## gas-phase reaction Ru(C6H6)(dmbd) → Ru(C6H6) + dmbd, dmbd: 2,3-dimethylbutadiene
a collision-limit estimate on ωB97M-V//PBE0-D3(BJ) results
remark: not checked against measurements; unsure, as CCSD(T) disagrees
maximum possible log10 k∞ at 200 °C, k∞ in s⁻¹: -17.1
maximum possible log10 k∞ at 300 °C, k∞ in s⁻¹: -10.7
maximum possible log10 k∞ at 400 °C, k∞ in s⁻¹: -6.2

## gas-phase reaction La(OMe)3 → La(OMe)2 + OMe
a collision-limit estimate on ωB97M(2)//PBE0-D3(BJ) results
remark: not checked against measurements
maximum possible log10 k∞ at 200 °C, k∞ in s⁻¹: -30.9
maximum possible log10 k∞ at 300 °C, k∞ in s⁻¹: -22.4
maximum possible log10 k∞ at 400 °C, k∞ in s⁻¹: -16.4

## gas-phase reaction SiH3(OSiH3) → SiH3 + OSiH3
a collision-limit estimate on ωB97M(2)//PBE0-D3(BJ) results
remark: not checked against measurements
maximum possible log10 k∞ at 200 °C, k∞ in s⁻¹: -41.0
maximum possible log10 k∞ at 300 °C, k∞ in s⁻¹: -30.6
maximum possible log10 k∞ at 400 °C, k∞ in s⁻¹: -23.3

## gas-phase reaction Zr(NCO)(OMe)3 → Zr(OMe)3 + NCO
a collision-limit estimate on CCSD(T)//PBE0-D3(BJ) results
remark: not checked against measurements
maximum possible log10 k∞ at 200 °C, k∞ in s⁻¹: -36.4
maximum possible log10 k∞ at 300 °C, k∞ in s⁻¹: -26.6
maximum possible log10 k∞ at 400 °C, k∞ in s⁻¹: -19.7